Calculated properties

At the r2SCAN+rVV10 level, Cl$_{6}$Na$_{2}$SbTl [R3, #146] shows an elastic tensor component C$_{15}$ of -0.6 GPa.
According to r2SCAN + spin-orbit coupling, AuSbSnTe$_{3}$ [P2$_{1}$/m, #11] has a VB spin splitting of 0.00 meV, a valence-band spin-splitting coefficient α of 0.00 eV Å, a conduction-band spin splitting Δ$_{c}$ of 0.00 meV and a CB spin-splitting coefficient α of 0.00 eV Å.
At the r²SCAN level, Ga$_{3}$Nb$_{2}$ [P4/m, #83] shows a mean Bader effective charge Q$_{B}$ of Nb of 0.69 e and a mean Bader effective charge Q$_{B}$ of Ga of -0.46 e.
According to r²SCAN, KLiPdF6 [P312] has a formation energy from the elements of -2.30 eV atom⁻¹.